Computed values

Compound	Space group	Case	Theory	Remark	Result
orthorhombic Co2Au2In3Sn	Pmm2	-	PET-OMat-S (machine-learned potential)	-	frequency of the lowest Γ-point optical mode (negative values denote imaginary frequencies) 17.76 cm^-1
tetragonal V2FeCu5	P-4m2	-	MACE-MPA-0 (machine-learned potential)	-	enthalpy of formation 0.12 eV per atom
cubic ReSTe	F-43m	-	GGA-PBEsol	-	bulk modulus B 81 GPa
tetragonal RuCoCuAl	P4mm	sheared by +2.25% between the [001] and [110] axes	rMS-RPBEl	-	net magnetization 0.47 μ_B/atom
rhombohedral MgAlInGeO6	R3	-	PBE0	-	theoretical VBM–CBM gap 5.67 eV
Pb7STe6	C2/m	+1% biaxial strain in the (001) plane	GGA-PBEsol	-	strain energy 1.665 meV/atom; average in-plane stress (σxx + σyy)/2 (tensile > 0) 0.838 GPa
tetragonal Y2Pt4ZnGa3	P-4m2	-	mBEEF	-	enthalpy of formation -1.09 eV per atom
tetragonal Nd2AlNO3	I4mm	-	HSE12s	-	net magnetization 0.86 μ_B/atom
rhombohedral Ti3V2	R-3m	-	MACE-MPA-0 (machine-learned potential)	without LO-TO splitting	highest phonon wavenumber at q = 0 (without LO–TO splitting) 224 cm^-1
tetragonal CoNi2Si3	P4/mmm	-	r²SCAN+SOC	-	electronic density of states near the Fermi level (within about 0.2 eV) 0.381 states/eV per atom
monoclinic neptunium disilicide	C2/c	under biaxial strain of +3% in the (001) plane	MACE-MPA-0 (machine-learned potential)	-	strain energy 15.98 meV/atom; average in-plane stress (σxx + σyy)/2 (tensile > 0) 4.448 GPa
cubic CaLaAuCd	F-43m	-	PET-OMAD-S (machine-learned potential)	-	mean atomic volume 26.1 Å^3/atom